Simulation summary

At the PBE0-D3(BJ) level, the gas-phase reaction BiH2(NEt2) → BiH2 + NEt2 shows a R(Bi-N_LG) in the reactant, LG = leaving group of 2.140 Å, a total WMBO to the leaving ligand of 0.87, a relaxed force constant (1/compliance constant) of the scissile bond of 212 N/m, a Σq_Bader over the atoms of the leaving ligand, reactant state of -0.45 e and a bond snapping energy (electronic, unrelaxed fragments) of 188 kJ/mol.